Computed values

| Formula | Case | Functional | Remark | Transition level above valence band of In0.5Ga0.5As (0/-1) [eV] |
|---|---|---|---|---|
| H interstitial near where Al2O3 meets the (110) face of In0.5Ga0.5As | 0.1 Å into the In0.5Ga0.5As from interface 2, the lower (110) face of In0.5Ga0.5As against Al2O3, bonded to 1 As at charge +1, bonded to 1 Ga at charge -1 | DFT (r2SCAN) | one site in one model; one charge is only metastable; the same calculation in HSE06 missed its lab check | -0.16 |